| compound | space group | case | method | remark | result |
|---|---|---|---|---|---|
| MnP-type PdSi | Pnma | -3% biaxial strain in the (001) plane | DFT-PBEsol | without LO-TO splitting | maximum zone-center phonon frequency (no LO-TO splitting) 400 cm^-1 |
| rhombohedral In₄HgSb₄S | R3m, No. 160 | uniaxial [11̄00] strain of -1% | DFT (r2SCAN) | - | elastic strain energy 0.506 meV atom⁻¹; uniaxial stress σ (positive in tension) -0.501 GPa |
| LaYO4 | Cm | - | r²SCAN0 | - | theoretical VBM–CBM gap 6.69 eV |
| rhombohedral Al₃Ga₄Sb₇ | R3m, No. 160 | - | DFT-PBEsol | - | aggregate shear-wave velocity V_S 2.466 km/s; Debye temperature derived from elastic moduli 266.1 K |